Q: What does HSE06 ΔSCF on r2SCAN+rVV10 geometries give for a surface Hf atom (bonded to 6 O, and to N of the adsorbate; 1.8 Å below the adsorbate-free surface's top heavy atom; one of 2 alike) beside the adsorbed product of the step O-Hf(NMe2)3* + H2O → O-Hf(NMe2)2(OH)* + HNMe2 (earlier: Hf(NMe2)4 binds at O-H and loses NMe2 as HNMe2) on hydroxylated monoclinic HfO2(-111) surface (2.3 terminal OH/nm², 2.3 bridging OH/nm²) (θ = 0.76 nm⁻²) (remark: its lab check passed, but had no case like this; its calibration, in a metal, may not carry over; the product may have lower forms; less sure for a transition metal in a compound)?
A: The core-level Hf 4f7/2 binding energy (from the vacuum level of the adsorbate-free surface, calibrated to one measured line) is 21.34 eV.